First-principles data

Y2Zr3Ge4 (P21/c) was studied in r²SCAN, where its states at the Fermi level equals 0.61 per eV per atom.
ordered Zr0.2Ti0.8Ir (P4/mmm) was studied in r²SCAN, where its unscreened plasma energy of free electrons equals 4.47 eV, its least unscreened plasma energy over polarisations equals 4.19 eV, its lowest plasmon equals 13.09 eV, its sunlight absorbed by an opaque piece equals 43 %, its daylight through a 10 nm film equals 13 % and its width of hyperbolic range equals 0.00 eV.
Within r²SCAN+U, AgMnPO4 (P-1) is found to have an elastic constant (C45) of -4.0 GPa, an elastic constant (C46) of -2.8 GPa and an elastic constant (C56) of 1.7 GPa.
Tl2(SeH)I (P21/m) was studied in r²SCAN+rVV10, where its electron mass (at 6° from a) equals 0.42 m_e and its electron mass (across that direction) equals 0.25 m_e.
MgZrPd2Ga2 (P-3m1) was studied in r²SCAN, where its mean Bader charge (Mg) equals 1.60 e, its mean Bader charge (Zr) equals 1.54 e, its mean Bader charge (Pd) equals -1.34 e and its mean Bader charge (Ga) equals -0.24 e.
Within r²SCAN, InIrSe3 (C2/m) is found to have a field gradient Vzz (In) of 14.2 ×10²¹ V/m², a field gradient's asymmetry (In) of 0.77, a quadrupole coupling size (In) of 265 MHz and a highest NQR line (In) of 42.1 MHz.
Within r²SCAN+rVV10, C14H18Cl2N6O6 (P-1) is found to have a mean Bader basin volume (C) of 7.3 Å³, a mean Bader basin volume (H) of 5.0 Å³, a mean Bader basin volume (O) of 15.1 Å³, a mean Bader basin volume (N) of 15.3 Å³ and a mean Bader basin volume (Cl) of 30.1 Å³.
Within r²SCAN+rVV10, K2NpGeSe4 (P2/m) is found to have an electron density of states mass of 13 m_e, an effective density of conduction states at 300 K of 1.2e+21 per cm³, a distance to the next conduction band of its spin of 0.00 eV, a hole mass of 1.0 m_e, a hole density of states mass of 3.0 m_e and an effective density of valence states at 300 K of 1.3e+20 per cm³.
Within r²SCAN, BaRuIrP2 (I-4m2) is found to have an electrons per atom (filled shells, P 3p) of 3.7 and a band centre from the Fermi level (filled shells, P 3p) of -4.87 eV.
Within r²SCAN, Sc3Mg2Pd4 (P-3m1) is found to have a states at the Fermi level of 0.78 per eV per atom.
SnBiP (C2/m) was studied in r²SCAN+rVV10, where its permittivity at 633 nm (ε1) equals -15 and its permittivity at 633 nm (ε2) equals 23.
K2MoBrCl6 (P1) was studied in r²SCAN+U+rVV10 shifted to the HSE06 gap, where its calculated onset above band gap equals 0.09 eV, its onset of direct absorption at 10 per μm equals 2.30 eV, its direct absorption at 589 nm equals 7.3 per μm and its efficiency of an ideal solar cell 0.5 μm thick by direct absorption equals 30.3 %.
Within r²SCAN, LaGa2Al (C2/m) is found to have an elastic constant (C46) of -3.4 GPa.
Within r²SCAN, WMoB2 (I41md) is found to have an interband ε2 (3 eV) of 14 and an interband ε2 (5 eV) of 14.
C10H6N2O6Re2 (P21/m) was studied in r²SCAN+rVV10, where its field gradient Vzz (Re) equals -20.0 ×10²¹ V/m², its field gradient's asymmetry (Re) equals 0.72, its quadrupole coupling size (Re) equals 939 MHz, its highest NQR line (Re) equals 260 MHz, its field gradient Vzz (N) equals -6.89 ×10²¹ V/m² and its field gradient's asymmetry (N) equals 0.52.
C13H14CoN2O8S2 (P-1) was studied in r²SCAN+rVV10, where its formation energy equals -0.48 eV/atom.
ZnTiAs2O6 (Cm) was studied in r²SCAN, where its elastic constant (C44) equals 17.2 GPa, its elastic constant (C55) equals 15.4 GPa, its elastic constant (C66) equals 34.2 GPa, its elastic constant (C15) equals 13.8 GPa, its elastic constant (C25) equals 11.1 GPa and its elastic constant (C35) equals 15.4 GPa.
Within r²SCAN, Li2GdYF8 (I-4) is found to have a volume of 12.1 Å³/atom.
YFe4Ni8 (I4/mmm) was studied in r²SCAN, where its mean Bader charge (Y) equals 1.76 e, its mean Bader charge (Fe) equals 0.17 e and its mean Bader charge (Ni) equals -0.30 e.
Within r²SCAN+rVV10, C8H4O4Zn (P21/c) is found to have an elastic constant (C46) of 0.9 GPa.
Ag2CuPdCl6 (P1) was studied in r²SCAN+U+rVV10, where its energy above hull equals 47 meV/atom and its density equals 4.44 g/cm³.
SrAu8Bi3 (R3m) was studied in r²SCAN, where its electrons per atom (filled shells, Au 5d) equals 9.8, its band centre from the Fermi level (filled shells, Au 5d) equals -4.40 eV, its electrons per atom (filled shells, Bi 6s) equals 2.0, its band centre from the Fermi level (filled shells, Bi 6s) equals -10.92 eV, its electrons per atom (filled shells, Bi 6p) equals 3.3 and its band centre from the Fermi level (filled shells, Bi 6p) equals -3.14 eV.
Within r²SCAN, Mg2HfTiRh4 (P4/mmm) is found to have a permittivity at 633 nm (ε1) of -2.9 and a permittivity at 633 nm (ε2) of 11.
Within r²SCAN, Y4MgAg5 (P4/mmm) is found to have an interband ε2 (0.5 eV) of 79, an interband ε2 (0.75 eV) of 41, an interband ε2 (1 eV) of 22, an interband ε2 (1.25 eV) of 15, an interband ε2 (1.5 eV) of 11 and an interband ε2 (2 eV) of 9.6.
Within r²SCAN, ordered Sr0.5Ca0.5Pd (Amm2) is found to have a mean Bader charge (Sr) of 1.29 e, a mean Bader charge (Ca) of 1.35 e and a mean Bader charge (Pd) of -1.32 e.
Within r²SCAN, ScTi5N4 (C2/m) is found to have a mean Bader charge (Sc) of 1.72 e, a mean Bader charge (Ti) of 1.19 e and a mean Bader charge (N) of -1.92 e.
Within r²SCAN+rVV10, C30H26CuN4O4 (P-1) is found to have a calculated least direct gap of 2.18 eV.
SrCa2Ag2Sn2 (R-3m) was studied in r²SCAN, where its nearest neighbours (Ag–Sn) equals 2.85 Å, its nearest neighbours (Ca–Sn) equals 3.15 Å and its nearest neighbours (Sr–Ag) equals 3.58 Å.
Ag5Bi2Br12 (P-1) was studied in r²SCAN+rVV10, where its mean Bader basin volume (Ag) equals 19.9 Å³, its mean Bader basin volume (Bi) equals 21.8 Å³ and its mean Bader basin volume (Br) equals 33.9 Å³.
Ca3Th2ZrP6 (C2/m) was studied in r²SCAN, where its r2SCAN gap without the coupling equals 0.31 eV.
GdO2 (C2/m) was studied in r²SCAN, where its mean Bader basin volume (Gd) equals 14.3 Å³ and its mean Bader basin volume (O) equals 13.0 Å³.
Within HSE06, Lu3U2O10 (C2/m) is found to have a sizes of the largest moments within atomic spheres (U) of 0.83 μB.